Calculated properties

Calculations on Hf₃ZrPb₂C₂ [No. 156] with r²SCAN, for the best-conducting or the mean polarisation yield an energy of the lowest plasmon for the best-conducting or the mean polarisation of 8.05 eV.
Calculations on CaAlSi [No. 194] with r²SCAN, for the best-conducting or the mean polarisation (remark: above a zero of ε1 at 0.94 eV that is too damped to count) yield an energy of the lowest plasmon for the best-conducting or the mean polarisation of 1.52 eV.
Calculations on Li₃Pd₂Pt [No. 187] (wavelength: 633, thickness: 10) with r²SCAN, for the best-conducting or the mean polarisation yield an energy of the lowest plasmon for the best-conducting or the mean polarisation of 8.06 eV.
With r²SCAN, for the best-conducting or the mean polarisation, we obtain for BaCaPt [No. 62] an energy of the lowest plasmon for the best-conducting or the mean polarisation of 2.59 eV.
With r²SCAN, for the best-conducting or the mean polarisation, we obtain for Li2SnSb [Fm-3m] an energy of the lowest plasmon for the best-conducting or the mean polarisation of 3.86 eV.
Calculations on Au₂Ga₂Te [No. 139] (wavelength: 633, thickness: 10) with PBEsol, for the best-conducting or the mean polarisation yield an energy of the lowest plasmon for the best-conducting or the mean polarisation of 14.77 eV.
With r²SCAN+rVV10, for the best-conducting or the mean polarisation, we obtain for Na2CaHg [P4mm] an energy of the lowest plasmon for the best-conducting or the mean polarisation of 6.88 eV.
Calculations on CsPt2Bi2 [I4/mmm] (wavelength: 1550, thickness: 10) with PBE, for the best-conducting or the mean polarisation yield an energy of the lowest plasmon for the best-conducting or the mean polarisation of 1.24 eV.
Calculations on ThSiTe [P4/nmm] with r²SCAN+rVV10, for the best-conducting or the mean polarisation yield an energy of the lowest plasmon for the best-conducting or the mean polarisation of 16.44 eV.
Calculations on LuMgPd₂ [No. 123] (wavelength: 633, thickness: 10) with PBEsol, for the best-conducting or the mean polarisation yield an energy of the lowest plasmon for the best-conducting or the mean polarisation of 11.26 eV.
Calculations on SeIBr₂ [No. 44] with r²SCAN+rVV10, for the best-conducting or the mean polarisation yield an energy of the lowest plasmon for the best-conducting or the mean polarisation of 4.09 eV.
With r²SCAN, for the best-conducting or the mean polarisation, we obtain for Cs₃AuHg [No. 161] (wavelength: 633, thickness: 200) an energy of the lowest plasmon for the best-conducting or the mean polarisation of 2.11 eV.
With r²SCAN+rVV10, for the best-conducting or the mean polarisation, we obtain for HgTi2Si2N5 [R-3m] an energy of the lowest plasmon for the best-conducting or the mean polarisation of 14.67 eV.
Calculations on BiSn₂Te₂ [No. 166] with r²SCAN, for the best-conducting or the mean polarisation yield an energy of the lowest plasmon for the best-conducting or the mean polarisation of 15.76 eV.
With PBEsol, for the best-conducting or the mean polarisation, we obtain for PdAlSi [No. 216] (wavelength: 633, thickness: 10) an energy of the lowest plasmon for the best-conducting or the mean polarisation of 17.69 eV.
With r²SCAN, for the best-conducting or the mean polarisation, we obtain for ThAl₂C₂ [No. 164] (wavelength: 633, thickness: 10) an energy of the lowest plasmon for the best-conducting or the mean polarisation of 1.77 eV.